First-principles data

| Compound | Symmetry | Functional | Result |
|---|---|---|---|
| tetragonal La5Ru2Sb | I4/mcm | r2SCAN meta-GGA | nearest-neighbour La–Ru distance 2.86 Å; nearest-neighbour La–Sb distance 3.46 Å |
| monoclinic Cs2Mg3F8 | C2/m | r2SCAN meta-GGA | nearest-neighbour Mg–F distance 1.97 Å; nearest-neighbour Cs–F distance 2.82 Å |
| CrNbS5 | P21/m | r2SCAN+rVV10 | nearest-neighbour spacing d(S–S) 2.06 Å; nearest-neighbour Cr–S distance 2.31 Å; nearest-neighbour Nb–S distance 2.50 Å |
| orthorhombic BaSr | Cmmm | r2SCAN meta-GGA | nearest-neighbour spacing d(Ba–Ba) 4.27 Å; nearest-neighbour spacing d(Sr–Sr) 4.27 Å |
| tetragonal MgSnSi4O10 | P4/ncc | r2SCAN meta-GGA | nearest-neighbour Si–O distance 1.61 Å; nearest-neighbour Mg–O distance 2.06 Å; nearest-neighbour Sn–O distance 2.34 Å |
| monoclinic Rb2Tl2PbCl6 | C2/m | r2SCAN+rVV10 | nearest-neighbour Pb–Cl distance 2.90 Å; nearest-neighbour Tl–Cl distance 3.14 Å; nearest-neighbour Rb–Cl distance 3.22 Å |
| rhombohedral FrRbBr2 | R-3m | r2SCAN+rVV10 | nearest-neighbour Rb–Br distance 3.45 Å; nearest-neighbour Fr–Br distance 3.66 Å |
| CoRh2PtAl4 | R-3m | r2SCAN meta-GGA | nearest-neighbour Co–Al distance 2.49 Å; nearest-neighbour Rh–Al distance 2.53 Å; nearest-neighbour Pt–Al distance 2.61 Å |
| tetragonal Sr3Fe2TiO9 | P4/mmm | r2SCAN+U | nearest-neighbour Fe–O distance 1.92 Å; nearest-neighbour Ti–O distance 1.94 Å; nearest-neighbour Sr–O distance 2.72 Å |
| orthorhombic SnIrO4 | Cmmm | r2SCAN meta-GGA | nearest-neighbour Ir–O distance 1.99 Å; nearest-neighbour Sn–O distance 2.05 Å |
| tetragonal ScAu2 | I4/mmm | r2SCAN meta-GGA | nearest-neighbour spacing d(Au–Au) 2.86 Å; nearest-neighbour Sc–Au distance 2.88 Å |
| triclinic AgCr(PO4)2 | P-1 | r2SCAN+U | nearest-neighbour P–O distance 1.52 Å; nearest-neighbour Cr–O distance 1.83 Å; nearest-neighbour Ag–O distance 2.11 Å |
| trigonal CoRh2 | P-3m1 | r2SCAN meta-GGA | nearest-neighbour Co–Rh distance 2.56 Å |
| ScAgGa2 | Cmcm | r2SCAN meta-GGA | nearest-neighbour spacing d(Ga–Ga) 2.49 Å; nearest-neighbour Ag–Ga distance 2.65 Å; nearest-neighbour Sc–Ga distance 2.91 Å |
| Ti3WRh2 | P4/mmm | r2SCAN meta-GGA | nearest-neighbour Ti–Rh distance 2.66 Å; nearest-neighbour Ti–W distance 2.69 Å |
| ferroelectric LiNbO3 | - | r2SCAN meta-GGA | nearest-neighbour Nb–O distance 1.88 Å; nearest-neighbour Li–O distance 2.05 Å |
| La2SiO4I2 | P-1 | r2SCAN+rVV10 | nearest-neighbour Si–O distance 1.61 Å; nearest-neighbour La–O distance 2.38 Å; nearest-neighbour La–I distance 3.29 Å |
| orthorhombic Ca2Pt2AsP | Pmc2_1 | r2SCAN meta-GGA | nearest-neighbour Pt–P distance 2.26 Å; nearest-neighbour Pt–As distance 2.53 Å; nearest-neighbour Ca–P distance 3.01 Å; nearest-neighbour Ca–Pt distance 3.05 Å |
| tetragonal Fe3Ni12Ga | P4/mmm | r2SCAN meta-GGA | nearest-neighbour Fe–Ni distance 2.46 Å; nearest-neighbour spacing d(Ni–Ni) 2.47 Å; nearest-neighbour Ni–Ga distance 2.49 Å |
| tetragonal Ta3Si2 | P4/mbm | r2SCAN meta-GGA | nearest-neighbour spacing d(Si–Si) 2.42 Å; nearest-neighbour Ta–Si distance 2.58 Å |
| Rb2CdPuSe4 | P2/m | r2SCAN+rVV10 | nearest-neighbour Pu–Se distance 2.82 Å; nearest-neighbour Cd–Se distance 2.86 Å; nearest-neighbour Rb–Se distance 3.35 Å |
| orthorhombic K4BiH | Cmcm | r2SCAN+rVV10 | nearest-neighbour K–H distance 2.60 Å; nearest-neighbour K–Bi distance 3.68 Å |
| monoclinic AgZnGaSe3 | Cm | r2SCAN+rVV10 | nearest-neighbour Ga–Se distance 2.35 Å; nearest-neighbour Zn–Se distance 2.41 Å; nearest-neighbour Ag–Se distance 2.62 Å |
| triclinic C12H18Cl3NO2Si2Ti | P-1 | r2SCAN+rVV10 | nearest-neighbour H–C distance 1.08 Å; nearest-neighbour C–O distance 1.35 Å; nearest-neighbour spacing d(C–C) 1.36 Å; nearest-neighbour N–Si distance 1.77 Å; nearest-neighbour N–Ti distance 1.84 Å; nearest-neighbour Ti–Cl distance 2.21 Å |